the gas-phase reaction BH3 → BH + H2; transition-state theory on r2SCAN-D4//ωB97M-V (remark: not checked against measurements; the saddle lies below the separated products; the program warned about an electronic state); log10(k∞/s⁻¹) at 200 °C: -25.1; log10(k∞/s⁻¹) at 300 °C: -18.2; log10(k∞/s⁻¹) at 400 °C: -13.2
amorphous indium gallium zinc oxide (In:Ga:Zn = 1:2:1 in atomic ratio) with interstitial hydrogen, E_F at the CBM, referenced to ½H₂; DD-PBE0 (remark: a learned potential made the glass; not checked against measurements); σ(E_f) at the most stable site across samples, q = +1: 0.18 eV; standard deviation across samples of the formation energy at the most stable site in charge state -1 (hydride only for charge -1): 0.32 eV
WF₆ + Al(CH₃)₂Cl → WClF₅ + Al(CH₃)₂F (gas-phase ligand exchange); ωB97M-V//ωB97X-D3(BJ) (ωB97X-V for some structures) (remark: not checked against measurements); enthalpy of the singlet transition state for step 2 of 2 relative to the separated reactants at 298 K: 28.0 kJ mol⁻¹
adlayer of atomic N on Si-terminated PtSi(011) (axes b < a < c), 1.58 nm² of surface per periodic cell; rev-vdW-DF2 (remark: not checked against measurements; the surface itself rearranges; at best metastable in rev-vdW-DF2; may be far too high, as forms that rebuild the surface were set aside); ΔE_f per adsorbate at 5.7 nm^-2 vs. N₂(g), mean: 0.44 eV; ΔE_f per adsorbate at 8.2 nm^-2 vs. N₂(g), mean: 0.42 eV
zinc-blende AlAs (F4̄3m), zinc in an interstitial position (Znᵢ), q = +2, defect density 1×10²⁰ cm⁻³, without phonon-carrier scattering; HSE06 (partly with r2SCAN force constants) + T-matrix and Boltzmann transport (remark: the same calculation in r2SCAN missed its lab check on dopants that give free carriers; the defect's scattering is probably a little low); lattice thermal conductivity κ_L at 300 K with the defect modeled as a massless force-constant perturbation: 53.5 W/(m K)
cubic Dy₂O₃, hydrogen in an interstitial position (Hᵢ); r2SCAN; Bader charge of the H atom in charge state +1: 0.57 e; Bader charge of the H atom in charge state -1: -0.65 e
N adsorbed on free-standing single-layer 2H-WS₂; HSE06 (remark: the same atoms are lower as another defect; not checked against measurements); binding energy of the free neutral atom to the sheet (positive if bound): 0.66 eV
gaseous CH3N(CH3)CH2CH2NCH2, 10 Pa in 100 Pa N₂; unimolecular rate theory on r2SCAN-D4//PBE0-D3(BJ) (remark: the same calculation in ωB97M-V missed its lab check on main-group rates; faster routes may be missing); lg(k_upper / s⁻¹) at 100 °C, one-step unimolecular decomposition, sum over channels: -14.0; lg(k_upper / s⁻¹) at 200 °C, one-step unimolecular decomposition, sum over channels: -6.8; lg(k_upper / s⁻¹) at 300 °C, one-step unimolecular decomposition, sum over channels: -2.1; lg(k_upper / s⁻¹) at 400 °C, one-step unimolecular decomposition, sum over channels: 1.2; T(k_tot,upper = 0.01 s⁻¹) for one-step unimolecular decomposition: 300 °C
GaAs (space group F-43m) doped with 6.9×10²⁰ cm⁻³ Bi occupying 3.12% of the As sublattice, non-SOC calculation, ordered array of neutral impurities, host at its undoped r2SCAN lattice constants; r2SCAN (remark: not checked against measurements); height of the L valley above the bottom of the conduction band in the pure host: 0.409 eV; doping shift ΔE_L − ΔE_c of the CB valley at L relative to the band edge: 0.001 eV
vacant O site near the boundary between Al₂O₃ and GaN(0001), 1.1 Å into the amorphous Al2O3 from interface 2, the N face, (000-1), of GaN against Al2O3, total charge +1, reaction: H in the O vacancy → the vacancy + H on a nearby anion; HISS + transition-state theory with a kT/h prefactor (remark: one path at one site in one model; not checked against measurements); log₁₀ of the forward reaction rate (s⁻¹) including zero-point energy at 125 °C: -16.6; log₁₀ of the forward reaction rate (s⁻¹) including zero-point energy at 400 °C: -4.3; log10 k_−1 (k_−1 in s⁻¹, reverse step, ZPE-corrected) at 125 °C: 1.3; log10 k_−1 (k_−1 in s⁻¹, reverse step, ZPE-corrected) at 400 °C: 6.3
missing O atom with N added, near the boundary of amorphous Al₂O₃ on amorphous InGaZn₄O₇, d_int = 1.0 Å (in a-InGaZn₄O₇, from interface #1); r2SCAN (remark: one site in one model; a lower structure may be missing; not checked against measurements); E_b(N) at E_F = midgap of a-InGaZn₄O₇ (vs. free N atom, E_b > 0 means bound): 3.23 eV; energy released on binding a free N atom, with the Fermi level at the conduction-band minimum of amorphous InGaZn₄O₇: 5.21 eV
amorphous In-Ga-Zn oxide (In:Ga:Zn = 3:2:1), O atom (bonded to 2 In and 1 Ga; to 2 In and 2 Ga without the defect; 3.37 Å from the defect) at interstitial H (charge +1; as a hydroxyl; nearest metals Ga at 2.4 Å, Zn at 2.5 Å, Ga at 3.1 Å, In at 3.2 Å and Zn at 3.7 Å); r2SCAN (remark: not checked against measurements; a learned potential made the glass; without the cell's charged background, about 0.2 eV higher per unit of positive charge; with the core hole its sign may differ); initial-state O 1s core-level binding energy shift relative to the O average in the defect-free film: -0.21 eV; initial-state oxygen 1s core-electron binding energy minus that of the same atom without the defect: -0.02 eV
wurtzite GaN (P63mc), P on N's site, neutral, 1e20 defects/cm³, 300 K, relaxation-time approximation; r2SCAN + T-matrix and Boltzmann transport (remark: this method missed its lab check); frequency at which the cumulative κ_L reaches 50% of its total: 2.5 THz; phonon mean free path Λ corresponding to a normalized cumulative thermal conductivity of 50%: 670 nm
wet-chemical oxidation of SiGe by aqueous peracetic acid as modeled at the Ge-H bond of the GeH(SiH₃)(OH)-H cluster, 3 additional explicit water molecules, 1 M etchant, single-step oxidation; r2SCAN-D4/SMD//B3LYP-D4 (remark: this method missed its lab check; the change with temperature is unreliable; B3LYP-D4 and ωB97M-V disagree, so the saddle may be misplaced; ωB97M-V's barriers for Ge and SiGe are far above those from measured etch rates); common logarithm of the transition-state theory (TST) rate per bond per second in 1 molar etchant at 80 °C: 3.1
the gas-phase dissociative electron attachment e⁻ + GaEtCl2 → GaCl2 + C2H5⁻; ωB97M-V//ωB97X-D3(BJ) (remark: not checked against measurements); thermochemical reaction threshold ΔE(0 K): 3.27 eV
isolated neutral Mo–Xe atom pair, most stable electronic state found, E = 0 for the dissociated atoms; scalar-relativistic Hartree-Fock (remark: not checked against measurements); interatomic potential energy U(r) at r = 0.35 Å: 8676.2 eV; interatomic potential energy U(r) at r = 0.4 Å: 5980.8 eV; interatomic potential energy U(r) at r = 0.45 Å: 4315.2 eV; interatomic potential energy U(r) at r = 0.5 Å: 3217.5 eV; interatomic potential energy U(r) at r = 0.6 Å: 1856.0 eV; interatomic potential energy U(r) at r = 0.7 Å: 1083.1 eV
CHF3 adsorbed on bare β-Si3N4(0001), coverage 0.67 per nm², reacted: split into CHF (on N) and 2 × F (on Si), 2 C-F bonds opened; r2SCAN+rVV10 (remark: not checked against measurements; the surface is metastable, as it has a lower form; other products may be lower); E_ads for reactive adsorption from the gas phase (negative if exothermic): -5.42 eV
diamond-cubic Ge (Fd-3m), interstitial Ge, at the measured lattice, charge +1, spin 1/2, about Cs symmetry, nucleus: Ge with 4 Ge at 2.41 to 2.44 Å, 7.33 Å from the atom with the most spin; HSE06 (remark: this charge is never the stable one; the isotropic part lacks core polarization); isotropic ⁷³Ge hyperfine constant: -9.15 MHz; anisotropic ⁷³Ge hyperfine coupling constant b (A∥ = a + 2b): -1.52 MHz
reaction cyclo[C(CH2CH3)(Si)CHCHCHCH]* → (EtCp)* + Si* on Ni-terminated δ-Ni2Si(100) (axes b < a < c); rev-vdW-DF2 (remark: not checked against measurements; the surface itself rearranges); energy of reaction with all species adsorbed separately: 0.09 eV
isolated neutral N–Sr atom pair, lowest-energy electronic state found; scalar-relativistic r2SCAN; E(HOMO) at a distance of 1.6 Å: -3.69 eV; E(HOMO) at a distance of 1.8 Å: -3.32 eV; E(HOMO) at a distance of 2 Å: -2.74 eV
amorphous In-Ga-Zn oxide (In:Ga:Zn = 10:1:1), O atom (bonded to 2 In and 2 Ga; 2.66 Å from the defect) at interstitial H (charge -1; as a hydroxyl; nearest metals In at 2.6 Å, Ga at 2.6 Å, Ga at 2.8 Å, In at 2.8 Å and In at 3.1 Å); r2SCAN (remark: such values missed their lab check; a learned potential made the glass; it may ionize in a larger cell; metals trap two of the electrons, and in HSE06 such forms are almost never as stable as charge +1; includes a lasting rearrangement of the glass); C_Q(¹⁷O): -1.52 MHz; quadrupole asymmetry parameter η: 0.48
elementary step SiHI₂* + * → SiHI* + I* on NbSi₂(101̄2) with Si termination; RPBE//rev-vdW-DF2 (remark: not checked against measurements); energy of reaction with all species adsorbed separately: -0.79 eV
first transition state in the aqueous cleavage of the Si-O bond of Si(OH)3-OHf(OH)3 (a cluster model of a silicate of Hf) by acid hydrolysis with H3O⁺, 3 further explicit waters, etchant at 1 mol/L, associative path; at this point: Si-O forms; ωB97M-V/SMD//B3LYP-D4; Wiberg bond index of the Si–O bond to the leaving group: 0.62; intrinsic atomic orbital partial charge on the central silicon atom: 1.91 e; intrinsic atomic orbital (IAO) charge of the departing oxygen: -0.83 e; Wiberg bond index (WBI) for the incipient Si–O bond: 0.25
gaseous MoO2(acac)2⁺, doublet, cation of: bis(acetylacetonato)dioxomolybdenum; ωB97X-D3(BJ); vibrational zero-point energy: 6.334 eV